harmonic transition-state theory on rev-vdW-DF2 run on reaction Ru(C2H5)Cp(CO)2* + H* → Ru(C2H5)(CO)2* + CpH* on Ru(0001) precovered with 10.1 H per nm², simulation cell of 1.59 nm² in the surface plane (remark: this method missed its lab check on clean surfaces' barriers; the layer rearranges into a higher form than its reference, and a lower one may exist; the search may have missed a lower arrangement of the layer; a lower path, on which other bonds change too, may exist; only an estimate, as no saddle converged; may be too fast, as any rise to the separated fragments isn't counted) finished: log10 of the forward reaction rate per site in s⁻¹ at unit coverages and 200 °C = -9.8, log10 of the forward reaction rate per site in s⁻¹ at unit coverages and 300 °C = -5.6, log10 of the forward reaction rate per site in s⁻¹ at unit coverages and 400 °C = -2.7
harmonic transition-state theory on rev-vdW-DF2 run on surface reaction AlBr3_ads → AlBr2_ads + Br_ads on single-crystal Mo(111) (remark: this method missed its lab check on barriers) finished: log10 of the rate constant of the forward reaction in s⁻¹ at 200 °C = 10.7, log10 of the rate constant of the forward reaction in s⁻¹ at 300 °C = 11.0, log10 of the rate constant of the forward reaction in s⁻¹ at 400 °C = 11.2, log10 of the backward rate constant in site⁻¹ s⁻¹ at 300 °C and unit coverages = 7.0, log10 γ at 300 °C, γ = reaction probability per gas-surface collision = 0.0